Within transition-state theory on r2SCAN+rVV10 (no better than guessing on published processes), the initial uptake of bis(cyclopentadienyl)dimethylhafnium after the inhibitor aniline (100 Pa; a full layer wherever it stays) on clean (110) surface of tungsten in comparison with amorphous SiO₂ bearing 4.1 OH per square nanometer (at 10 Pa precursor) (remark: this method missed its lab check on sticking probabilities; first steps on ideal surfaces, not a film's selectivity; one patch of a glass that a learned potential made; the slab has a lower form; this approach missed its lab check on selectivity; uptake on W(110) is rough) is found to have a log10 of the uptake rate on W(110) over that on SiO2 (150 °C) of -5.0, a log10 of the uptake rate on W(110) over that on SiO2 (250 °C) of -5.5 and a log10 of the uptake rate on W(110) over that on SiO2 (350 °C) of -5.6.